DFT results

formula	space group	functional	result
monoclinic NaClF₂	C2/m, no. 12	WC	calculated bandgap energy 2.5 eV
monoclinic Hg₄Te₃Se	Pm, no. 6	r2SCAN+D3(BJ)	average bond length from Se to its 3 closest atoms 2.635 Å; average bond length from Te to its 3 closest atoms 2.772 Å
trigonal LiScSe₂	P3̄m1, no. 164	DFT-PBEsol	V/N 20 A^3/atom
cubic Ag₃AsSe₄	P4̄3m, no. 215	DFT (LDA)	average DOS within approximately ±0.2 eV of the Fermi level 0.532 states/eV per atom
triclinic RbAlBrCl₅	P1, no. 1	DFT-PBEsol	transverse sound velocity vt of the polycrystalline aggregate 1.011 km s⁻¹; elastic-constant Debye temperature TD 104.0 K
AgCu3Ga2	P3m1	r2SCAN-L	V/N 14 A^3/atom
tetragonal SnGe₇	I4̄2m, no. 121	GFN1-xTB (tight binding)	maximum phonon frequency at Γ (simulation cell) 178.6 cm⁻¹
trigonal KAgPtF₆	P312, no. 149	DFT-PBEsol	frequency of the lowest Γ-point optical mode (negative values denote imaginary frequencies) 25.64 cm⁻¹; relative permittivity εr (electronic contribution, averaged over directions) 2.489; n_avg (long-wavelength limit, mean over directions) 1.578; Δn (ne − no) -0.182